Calculated properties

At the TASK level, interstitial H near the interfaces of HfO₂ on an interfacial SiO₂ layer on Si(001) (0.5 Å into the amorphous SiO2 from interface 4, the lower (001) face of Si against SiO2, bonded to 1 O at charge +1, bonded to 1 Si at charge -1) (remark: one site in one model; one charge is only metastable; its rebonding leaves an atom further out short of a bond; its depth differs with its charge; the same calculation in HSE06 missed its lab check) shows a Fermi energy relative to the Si VBM at which charge states 0 and -1 are equally stable of -0.49 eV.

According to HISS, Fe_i near the SiO₂/Si(001) interface in model 2 (1.5 Å into the Si from interface 1, bonded to 4 O at charge +2, bonded to 6 Si at charge -2) (remark: one site in one model; one charge is only metastable; includes a wider rearrangement of the stack; the defect moves or rebonds away from this site) has a Fermi energy relative to the Si VBM at which charge states 0 and -1 are equally stable of 2.19 eV.

According to TASK, an O vacancy near the interface of Hf0.5Zr0.5O2/SiO2 on Si(001) (0.6 Å into the amorphous SiO2 from interface 2, the first interface of SiO2 with Hf0.5Zr0.5O2, at a site bonded to 2 Si) (remark: one site in one model; a metastable level in HSE06; the carrier is trapped on other atoms nearby; not converged with the cell's size; the same calculation in HSE06 missed its lab check) has a Fermi energy relative to the Si VBM at which charge states +2 and +1 are equally stable of 0.82 eV.

At the TASK level, a near-interfacial V_Si center in an Al₂O₃-on-Si(001) stack (8.6 Å into the Si from interface 1, the upper (001) face of Si against Al2O3, at a site bonded to 4 Si) (remark: one site in one model; a nearby site is lower; a lower state of another sort isn't counted; the defect moves or rebonds away from this site; the same calculation in HSE06 missed its lab check) shows a Fermi energy relative to the Si VBM at which charge states 0 and -1 are equally stable of 0.53 eV.

According to HSE06 hybrid DFT, the hydrogen–nitrogen-vacancy complex in the vicinity of the Si(001)–Si₃N₄ interface (3.7 Å into the amorphous Si3N4 from interface 1) (remark: one site in one model; one charge is only metastable; the passivant doesn't stay bonded at the defect; its depth differs with its charge; this method missed its lab check) has a Fermi energy relative to the Si VBM at which charge states +2 and 0 are equally stable of -0.03 eV.

At the HISS level, a regular Si-Si bond with added OH near the interface of Si4O5N2 on Si(001) (1.0 Å into the Si from interface 1) (remark: one site in one model; a lower structure may be missing; the defect moves or rebonds away from this site; the same calculation in HSE06 missed its lab check) shows a Fermi energy relative to the Si VBM at which charge states +1 and -1 are equally stable of 1.22 eV.

At the TASK level, N occupying a lattice site of Si with additional H near the interface between a film of HfO₂ and its Si(001) substrate (8.2 Å into the Si from interface 2, the lower (001) face of Si against HfO2) (remark: one site in one model; one charge is only metastable; the passivant doesn't stay bonded at the defect; the same calculation in HSE06 missed its lab check) shows a Fermi energy relative to the Si VBM at which charge states +1 and 0 are equally stable of -0.76 eV.

At the TASK level, an O vacancy near the interface in ZrO₂/SiO₂/Si(001) (1.7 Å into the amorphous SiO2 from interface 3, the second interface of SiO2 with ZrO2, at a site bonded to 2 Si) (remark: one site in one model; one charge is only metastable; the same calculation in HSE06 missed its lab check) shows a Fermi energy relative to the Si VBM at which charge states +1 and 0 are equally stable of -1.12 eV.

According to TASK, a near-interfacial V_Si center in a Si₂N₂O-on-Si(001) stack (5.0 Å into the Si from interface 2, at a site bonded to 4 Si) (remark: one site in one model; a nearby site is lower; a lower state of another sort isn't counted; the same calculation in HSE06 missed its lab check) has a Fermi energy relative to the Si VBM at which charge states 0 and -1 are equally stable of 0.80 eV.